crystal, space group, theory, total magnetic moment allowing for noncollinear order [μB per formula unit]
Cu3FeO3, Amm2, "r²SCAN+U, by a search for non-collinear orders", 0.00
LiMgMn2Ge2, P4mm, "r²SCAN, by a search for non-collinear orders", 3.66
KSrMnRuO6, F-43m, "r²SCAN, by a search for non-collinear orders", 0.07
MnFe6In3GaTiO18, Pc, "r²SCAN+U, by a search for non-collinear orders", 0.46
FeSc2AlO6, P31m, "r²SCAN+U, by a search for non-collinear orders", 0.00
Cu2O3, R-3c, "r²SCAN+U, by a search for non-collinear orders", 0.00
Bi3FeO6, Cmc21, "r²SCAN+U, by a search for non-collinear orders", 0.00
SrLaMnSbO6, Pc, "r²SCAN+U, by a search for non-collinear orders", 0.00